DFT results

trigonal LaGa2SiGe [P3m1]; GGA-PBEsol; average volume per atom: 21.7 Å3/atom